Calculated properties

Within r2SCAN, CuZrPO5 (C2/c) is found to have a mean distance from the Cu site to its 3 nearest neighbours of 2.043 Å.